Calculated properties

With vdW-DF-cx, we obtain for the (100) surface of Ta3Mo (Pmma) (6.9 Å film) a density of states within about 0.2 eV of the Fermi energy of 1.144 states/eV per atom.
Calculations on the CuHf<sub>2</sub>Ge(010) surface (No. 11) (5.6 Å thick) with SCAN+rVV10 yield a density of states within about 0.2 eV of the Fermi energy of 0.827 states/eV per atom.